compound, theory, remark, result
amorphous Zn60Ga15Sn14In11 oxide, r²SCAN+rVV10, a learned potential made the glass, harmonic specific heat at 100 K 0.205 kJ/(kg K); harmonic specific heat at 150 K 0.295 kJ/(kg K); harmonic specific heat at 200 K 0.364 kJ/(kg K); harmonic specific heat at 250 K 0.414 kJ/(kg K); harmonic specific heat at room temperature 0.449 kJ/(kg K); harmonic specific heat at 400 K 0.494 kJ/(kg K)
amorphous Se56Sb25Ge19, r²SCAN+rVV10, a learned potential made the glass, harmonic specific heat at 100 K 0.206 kJ/(kg K); harmonic specific heat at 150 K 0.241 kJ/(kg K); harmonic specific heat at 200 K 0.257 kJ/(kg K); harmonic specific heat at 250 K 0.265 kJ/(kg K); harmonic specific heat at room temperature 0.270 kJ/(kg K); harmonic specific heat at 400 K 0.275 kJ/(kg K)
"amorphous SnO2-ZnO-In2O3-Ga2O3 (21.3 mol% ZnO, 10.1 mol% In2O3 and 8.3 mol% Ga2O3, balance SnO2)", r²SCAN+rVV10, a learned potential made the glass, harmonic specific heat at 100 K 0.171 kJ/(kg K); harmonic specific heat at 150 K 0.252 kJ/(kg K); harmonic specific heat at 200 K 0.315 kJ/(kg K); harmonic specific heat at 250 K 0.362 kJ/(kg K); harmonic specific heat at room temperature 0.397 kJ/(kg K); harmonic specific heat at 400 K 0.441 kJ/(kg K)
amorphous La60Ti25Zr10Ta5 oxide, r²SCAN+rVV10, a learned potential made the glass, harmonic specific heat at 500 K 0.439 kJ/(kg K); harmonic specific heat at 600 K 0.451 kJ/(kg K)